Simulation summary

Ta adatom on freestanding 1T-PtSe2 (monolayer) with an isolated Pt vacancy was studied in rev-vdW-DF2 on r2SCAN+rVV10 geometries (remark: not checked against measurements; may not be converged; the atom pulls one of the sheet's from its place; from below, a trap on the path costs more to leave), where its activation energy for passing through the sheet from above, starting from the landing site equals 3.50 eV and its bottom-to-top penetration barrier (E_b) from the as-landed adsorbed state equals 0.96 eV.